Crystal & Space group & Method & Result \\
\hline
TbTe3 & Cmcm & r2SCAN+rVV10 & mean Tb Bader volume 17.8 Å³; mean Te Bader volume 34.0 Å³ \\
CsGdS4 & P4/nbm & r2SCAN+rVV10 & me* (DOS) 2.7 m_0; CB effective density of states at 300 K 1.1e+20 cm⁻³; energy of the next same-spin conduction band above the lowest conduction band 0.23 eV; effective hole mass 0.57 m_0; DOS effective mass m*_DOS (holes) 1.4 m_0; valence-band effective DOS at 300 K 4e+19 cm⁻³ \\
Mg2MnN3 & Cmc21 & DFT (r2SCAN) & single-crystal elastic constant C11 250 GPa; single-crystal elastic constant C12 107 GPa; single-crystal elastic constant C13 114 GPa; single-crystal elastic constant C22 244 GPa; single-crystal elastic constant C23 130 GPa; single-crystal elastic constant C33 100 GPa \\
GdAl3C3 & P63/mmc & hybrid DFT (HSE06) & computed band gap in one spin channel 0.83 eV \\